{"formula": "monoclinic Bi₂Se₃O₁₀(100)/tetragonal ZrO₂(001) stack", "xc": "r2SCAN+rVV10", "interface separation energy [J m-2]": 0.77, "shortest interfacial contact distance [Å]": 1.81, "interface dipole [eV]": 0.45}
{"formula": "fcc Al(111)/tetragonal Zr₃GeO₈(101) stack", "xc": "r2SCAN+rVV10", "remark": "this method failed a lab check: work of separation", "interface separation energy [J m-2]": 1.45}
{"formula": "orthorhombic InGaN₂(010) [wurtzite (10-10)]/orthorhombic Ba₃P₄(110) stack", "xc": "r2SCAN+rVV10", "interface separation energy [J m-2]": 1.52, "shortest interfacial contact distance [Å]": 1.79}
{"formula": "Pd(001)/tetragonal zirconia-type ZrO₂(101) interface", "xc": "r2SCAN+rVV10", "remark": "this method failed a lab check: a work of adhesion's change between two substrates", "work of interfacial separation per unit area [J m-2]": 1.36, "interfacial work of adhesion (bounded above by 2γ of the metal) [J m-2]": 1.36, "angle of contact [degrees]": 110}
{"formula": "rhombohedral ZnPdF₆(0001)/rhombohedral AlF₃(0001) stack", "xc": "r2SCAN+rVV10", "interface separation energy [J m-2]": 1.97, "shortest interfacial contact distance [Å]": 1.84, "interface dipole [eV]": -1.33}
{"formula": "trigonal Sb₂Te(0001)/fluorite-type NiSi₂(111) stack", "xc": "r2SCAN+rVV10", "interface separation energy [J m-2]": 0.68, "shortest interfacial contact distance [Å]": 2.70, "work function difference (film minus the substrate) [eV]": -0.33}
{"formula": "R-3m KPrO2(10-14) on Fm-3m SnTe(110)", "xc": "r2SCAN+rVV10", "interface separation energy [J m-2]": 0.55, "shortest interfacial contact distance [Å]": 2.05, "interface dipole [eV]": -1.84}
{"formula": "Nb(110) on TaN-ended Ta2N(−12−11) (ε-Fe2N structure)", "xc": "r2SCAN+rVV10", "work of interfacial separation per unit area [J m-2]": 4.19, "interfacial work of adhesion (bounded above by 2γ of the metal) [J m-2]": 4.19, "angle of contact [degrees]": 46, "equilibrium interfacial distance d_0 [Å]": 2.17}